Calculated properties

ScC2O3 (space group C2/m, No. 12)
functional: r2SCAN+rVV10
E_form: -1.84 eV per atom

Mg4Pt4Ga (space group I4/mmm, No. 139)
functional: PBE
E_form: -0.70 eV per atom

Ba3CaMoO7 (space group P2/m, No. 10)
functional: r2SCAN
E_form: -2.92 eV per atom

Th2PbBi (space group R-3m, No. 166)
functional: r2SCAN
E_form: -0.64 eV per atom

TiWP2 (space group Imm2, No. 44)
functional: r2SCAN
E_form: -0.88 eV per atom

BaPbTi2O6 (space group P4mm, No. 99)
functional: HSE06
E_form: -2.79 eV per atom

Sr6Ni2ZnGe (space group Pmm2)
functional: r2SCAN
E_form: -0.22 eV per atom

LiSi8 (space group Pmm2, No. 25)
functional: r2SCAN
E_form: 0.06 eV per atom